Simulation summary

Pca2_1 Hf0.5Zr0.5O2 (100) slab in vacuum (2 cation layers), Ps along c, interleaved Hf and Zr atomic layers, double-sided H2O adsorption, 2 per side per 26 Å² cell / r2SCAN+rVV10 (remark: not checked against measurements; sensitive to the arrangement of H) / vacuum level at the polarization's positive face minus that at its negative face -0.17 eV
Pca2_1 HfO2 (101) slab in vacuum (12 cation layers), polar axis along c, clean surfaces / r2SCAN on r2SCAN+rVV10 geometries (remark: not checked against measurements; it may have no barrier to the lower form; only metastable) / vacuum level at the polarization's positive face minus that at its negative face -4.12 eV
Pca2_1 ZrO2 (001) slab in vacuum (8 cation layers), polar c axis, 27 Å² surface cell with 2 H2O adsorbed per face and 1 H⁺ moved from the P+ face to the P− face / r2SCAN+rVV10 (remark: not checked against measurements; sensitive to the arrangement of H) / vacuum level at the polarization's positive face minus that at its negative face 0.63 eV